Computed values

Task: estimate the ωB97M-V/C-PCM//B3LYP-D4 result for the cleavage of the Si-N bond in Si(NH2)3-N(SiH3)2 (Si3N4 cluster model) by aqueous HF in the presence of H3PO4 (3 further explicit waters, etchant at 1 mol/L, its parts already together, associative path) (remark: this method missed its lab check; the change with temperature is unreliable; probably overstates the barrier, as another protonated group would leave first; ωB97M-V's Si-N barriers are far below those from measured etch rates).
Answer: log10 of the Eyring rate per bond in s⁻¹ (80 °C, 1 mol/L of preassociated etchant) -4.9 and log10 of the Eyring rate per bond in s⁻¹ (160 °C, 1 mol/L of preassociated etchant) -1.5

Task: estimate the PBEsol + Landauer transport result for the bcc Mo(110) / about 10 Å of melt-quenched W2B / bcc Mo(110) junction (the lowest in energy of 3 small samples, listed from the bottom up, close-packed rows parallel) (remark: the same calculation in r2SCAN missed its lab check on sharp joins of pure metals; a learned potential made the glass).
Answer: specific resistance 2.17 fΩ m², mean electron reflection probability 72.2 % and Landauer conductance per area 0.3322 ×10¹⁵ S/m²

Task: estimate the r²SCAN result for a Ga atom (bonded to 5 O at 1.85 to 1.97 Å) in a-InGaZnO (In:Ga:Zn = 2:3:1) (defect-free, quenched sample 2) (remark: such values missed their lab check; a learned potential made the glass; the sign means little, as η is near 1).
Answer: quadrupole coupling C_Q of ⁷¹Ga 8.7 MHz and field-gradient asymmetry η 0.94

Task: estimate the rev-vdW-DF2 result for the band of the bend of OH bonded to two Al (the 2nd highest in wavenumber of 4 such; 2 modes per cell) at the reacting site before the step O-H* + SiMe3Cl → O-SiMe3* + HCl on hydroxylated α-Al2O3(0001) with a bridging OH density of 15.3 nm⁻² (1.4 nm² cell) (remark: not checked against measurements).
Answer: infrared intensity (per cell, field normal to the surface) 9.2 km/mol

Task: estimate the transition-state theory on rev-vdW-DF2//r2SCAN+rVV10 result for the reaction O-[C3H9Si]* + MoCl5 → O-MoCl4* + [C3H9Si]Cl at a full inhibitor layer of (dimethylamino)trimethylsilane (bound by SiMe3(NMe2) + H* → SiC3H9* + C2H7N; 3.9 per nm²), less one molecule per cell, on amorphous Ta2O5 with 4.7 OH per nm² (1.27 nm² cell, gas at 10 Pa) (remark: not checked against measurements; one patch of a glass that a learned potential made; the slab has a lower form; with estimated vibrations).
Answer: log10 of the rate constant of the reaction from the adsorbed state in s⁻¹ (400 °C) -5.9

Q: What does ωB97M-V/SMD//B3LYP-D4 with 12 explicit outer waters give for [TiO(OH)3]⁻ + H2O = [TiO(OH)4]²⁻ + H⁺ (aqueous) (remark: this method missed its lab check; the method's mean absolute error on like measurements is 1.6 log units)?
A: The pKa at 25 °C is 9.1 and the standard Gibbs energy of reaction at 25 °C is 52.1 kJ/mol.

Task: estimate the r²SCAN result for an N vacancy near the interface of Si3N4 on polar Al0.25Ga0.75N surfaces (2.3 Å into the amorphous Si3N4 from interface 2, the N face, (000-1), of Al0.25Ga0.75N against Si3N4, at a site bonded to 3 Si) (remark: one site in one model; the defect moves or rebonds away from this site; a nearby site is lower; a lower state of another sort isn't counted; not converged with the cell's size; the same calculation in HSE06 missed its lab check).
Answer: effective correlation energy U (charge +1) 0.84 eV

Q: What does r²SCAN give for a single Li self-diffusion hop by the vacancy mechanism in Al3Li [#221] (4 Å jump with fractional vector 1, 0, 0) (remark: not checked against measurements)?
A: The energy barrier is 2.25 eV.

Task: estimate the rev-vdW-DF2//r2SCAN+rVV10 result for the reaction N-H* + BuCCH → N-(BuCCH·H)* (BuCCH = 1-hexyne) on a-Si3N4 slab terminated by NH2 (4.3 nm⁻²) and NH (4.3 nm⁻²) (1.16 nm² cell) (remark: r2SCAN+rVV10 missed its lab check on barriers; its edge-sharing tetrahedra may be unusually reactive; one patch of a glass that a learned potential made; the slab has a lower form).
Answer: activation barrier (from the adsorbed state) 1.66 eV and transition-state energy (relative to the separated reactants) 0.96 eV

Q: What does r2SCAN-D4//ωB97X-D3(BJ) give for the unimolecular gas-phase decomposition of Ni(CO)3(PH3) to Ni(CO)3 + PH3 (remark: not checked against measurements)?
A: The bond dissociation energy at 0 K is 1.13 eV.

Q: What does a collision-limit estimate on ωB97M-V//PBE0-D3(BJ) give for the gas-phase reaction InH3(CO) → InH3 + CO (remark: not checked against measurements; at the collision or kT/h limit)?
A: The log10 of an upper bound on the high-pressure rate constant in s⁻¹ (200 °C) is 13.0 and the log10 of an upper bound on the high-pressure rate constant in s⁻¹ (300 °C) is 13.1.

Q: What does PBE0-D3(BJ)/SMD//B3LYP-D4 give for Sn–O bond cleavage in Sn(OH)3-OSn(OH)3 (a cluster model of SnO2) by F⁻ in aqueous solution (3 further explicit waters, etchant at 1 mol/L, an alternative to the lowest path found, a path on which the metal first binds the new group) (remark: this method missed its lab check; the metal has fewer neighbors than in many solids, so may react far more easily than its film; the metal may hold too few waters; ωB97M-V's barriers on metals are below measured ones; forms with a further bridge, which can be much lower, were left out)?
A: The Gibbs energy barrier at 25 °C (largest rise from the reactants or any minimum reached first) is 45.8 kJ/mol.

Task: estimate the r²SCAN result for Cu_Ti in RuTi [#221] (remark: not checked against measurements; may not be converged with the cell's size).
Answer: solution energy (against bulk Cu and bulk Ti) 2.01 eV

Task: estimate the HSE06 on r2SCAN geometries result for Cl-doped β-Ga2O3 (C2/m, 5.56% of O sites substituted, 3.2×10²¹ cm⁻³) (periodic array of neutral dopants, site beside 3 Ga (1 of them tetrahedral), at the undoped r2SCAN lattice, no spin-orbit coupling) (remark: this method missed its lab check).
Answer: Fermi level above the valence band edge 5.782 eV, rise of the absorption edge 1.656 eV, optical effective mass of the electrons 0.573 m_e and unscreened plasma energy 2.76 eV

Q: What does DD-r2SCAN give for P_O in monoclinic HfO2 (on the O site with 3 Hf neighbours at a mean 2.08 Å, net spin 1 μB at charge +2 and 0 μB at charge +1, in a metastable form at charge +1) (remark: it has rearranged away from the named sites; one charge is never the lowest (negative U); such barriers missed their lab check, and real ones can be far lower)?
A: The classical capture barrier from the configuration-coordinate curves (electron capture at charge +2) is 1.64 eV and the Marcus capture barrier (electron capture at charge +2) is 1.49 eV.

Q: What does harmonic transition-state theory on optB88-vdW//rev-vdW-DF2 give for the reaction Mo(NH2)I2* + H* → Mo(NH2)I* + HI* on Mo/N-terminated β-Mo2N(001) (remark: the same calculation in rev-vdW-DF2 missed its lab check on barriers; the program warned about an electronic state; the barrier may be far too high, as the path may not begin at the reactant's lowest pose; probably too high; only an estimate, as no saddle converged)?
A: The log10 of the forward rate constant in s⁻¹ (200 °C, per site at unit coverages) is -11.4, the log10 of the forward rate constant in s⁻¹ (300 °C, per site at unit coverages) is -6.9, the log10 of the forward rate constant in s⁻¹ (400 °C, per site at unit coverages) is -3.7 and the log10 of the backward rate constant in s⁻¹ (300 °C, per site at unit coverages) is 8.4.

Task: estimate the PBEsol ΔSCF on r2SCAN+rVV10 geometries result for a C atom (bonded to 3 H and Zn) of intact adsorbed ZnMe2 on clean a-InGaZnO4 slab (coverage 0.86 per nm²) (remark: its lab check passed, but had no case like this; one small patch, and a learned potential made the glass; at best metastable, as a reacted form is lower).
Answer: core-level C 1s binding energy (from the vacuum level of the adsorbate-free surface, calibrated to one measured line) 289.20 eV

Task: estimate the r2SCAN+rVV10//rev-vdW-DF2 result for the reaction of adsorbed Zn(C2H5) with adsorbed RuF5 to form adsorbed Zn(C2H5)F and RuF4 on Ru(0001) (remark: this method puts whole depositions too far uphill).
Answer: reaction energy (each species adsorbed separately) -0.39 eV

Q: What does r2SCAN+rVV10 give for the reaction 1/2 H2(g) → H(surface) on initially clean TiN(100) after adsorption of 22.4 H atoms per nm² (0.71 nm² cell) (remark: not checked against measurements; a rebuilt layer, which a real surface needn't reach)?
A: The mean reaction energy (from zero up to this coverage) is 0.03 eV and the mean reaction energy (from 16.8 per nm² up to this coverage) is 0.11 eV.

Q: What does HSE give for Mo_Nb in zeta-Nb2O5 (with the pure elements as reservoirs) (remark: a hybrid suits this metal reservoir poorly; not checked against measurements)?
A: The formation energy with Fermi level at valence band top (charge -3) is 14.35 eV.

Task: estimate the optB88-vdW//r2SCAN+rVV10 result for MoO2Cl2 adsorbed on a full inhibitor layer of (dimethylamino)trimethylsilane (bound by SiMe3(NMe2) + H* → SiC3H9* + C2H7N; 3.0 per nm²), less one molecule per cell, on hydroxylated m-ZrO2(-111) with 4.5 bridging OH/nm² (1.33 nm² cell) (remark: not checked against measurements; includes a rearrangement of the surface).
Answer: molecular adsorption energy (negative if bound) -1.93 eV

Task: estimate the HSE result for V_Zn–Si_Zn in ZnO (charge +1, spin 1/2, about C1 symmetry, nucleus: Zn with 4 O at 1.97 to 1.98 Å, 3.56 Å from the atom with the most spin) (remark: the sign means little, as η is near 1).
Answer: quadrupole coupling eQVzz/h of ⁶⁷Zn -1.62 MHz and field-gradient asymmetry η 0.90

Task: estimate the r2SCAN+rVV10 result for initially clean W(110) after adsorption of 21.2 F atoms per nm² (0.85 nm² cell) (remark: a rebuilt layer, which a real surface needn't reach; this method missed its lab check on level shifts).
Answer: work function 5.65 eV and change in work function from the unmodified surface 0.71 eV

Task: estimate the transition-state theory on optB88-vdW//r2SCAN+rVV10 result for the reaction C6H4N3* + H* → benzotriazole at a full inhibitor layer of benzotriazole (bound by benzotriazole + OH* → C6H4N3* + H2O; 2.1 per nm²) on amorphous SiO2 with 4.1 OH per nm² (1.45 nm² cell) (remark: r2SCAN+rVV10 missed its lab check on layers' densities and losses; one patch of a glass that a learned potential made; the saddle covers only part of the step; the slab has a lower form).
Answer: log10 of the net rate per site in s⁻¹, ignoring competing reactions (150 °C) -15.0, log10 of the net rate per site in s⁻¹, ignoring competing reactions (250 °C) -8.6, log10 of the net rate per site in s⁻¹, ignoring competing reactions (350 °C) -4.4 and log10 of the net rate per site in s⁻¹, ignoring competing reactions (450 °C) -1.3

Task: estimate the ωB97X-D3(BJ) result for gaseous GaCl3(C2H4)⁺ (doublet, in loosely held pieces, cation of: trichloro(ethylene)gallium) (remark: DFT may falsely share the charge between the ion's pieces).
Answer: zero-point energy 1.545 eV

Task: estimate the optB88-vdW//rev-vdW-DF2 result for the reaction Ir(cyclo[C(CHCH3)CHCHCHCH])(cod)* → Ir(cod)* + cyclo[C(CHCH3)CHCHCHCH]* on Ir(211) (cod: 1,5-cyclooctadiene) (remark: this method puts whole depositions too far uphill).
Answer: reaction energy (each species adsorbed separately) -1.26 eV

Q: What does HSE give for Pt adsorbed on free-standing single-layer h-BN (remark: a hybrid suits the metal reservoir poorly; not checked against measurements)?
A: The formation energy when neutral (from fcc Pt) is 3.71 eV.

Q: What does harmonic transition-state theory on RPBE//rev-vdW-DF2 give for the reaction MoBr4* + Si* → MoBr3* + SiBr* on Si-terminated tetragonal MoSi2(112) (remark: the surface itself rearranges; a lower path, on which other bonds change too, may exist)?
A: The log10 of the backward rate constant in s⁻¹ (300 °C, per site at unit coverages) is -10.2.

Q: What does HSE give for tetragonal (P42/nmc) Hf0.5Zr0.5O2 doped with 6.25 at.% Sn (cation basis) (stress-free, one quasi-random Hf15Zr15Sn2O64 cell) (remark: not checked against measurements; the tetragonal cell is distorted, and is tetragonal only on average)?
A: The mean optical permittivity is 4.53.

Q: What does r²SCAN give for O vacancy with added H near the amorphous SiO2/amorphous InGaZnO4 interface (model 2) (3.4 Å into the amorphous InGaZnO4 from interface 2) (remark: one site in one model; a metastable level in HSE06; the glass itself may hold the carrier; the passivant doesn't stay bonded at the defect; includes a wider rearrangement of the stack; the same calculation in HSE06 missed its lab check)?
A: The transition level above valence band of amorphous InGaZnO4 (+2/+1) is 0.98 eV.

Task: estimate the rev-vdW-DF2 result for Al(N(CH3)2)F bound to the mixed Al–Co termination of CoAl(110) (remark: this method missed its lab check).
Answer: formation energy (against Al(s), CH4(g), NH3(g), HF(g) and H2(g)) -1.72 eV

Q: What does PBE0-D3(BJ)//ωB97X-D3(BJ) give for the gas-phase dissociative electron attachment e⁻ + SnEt → Sn + C2H5⁻ (remark: not checked against measurements; an atom's spin-orbit lowering may be too small)?
A: The thermochemical threshold energy at 0 K is 2.39 eV.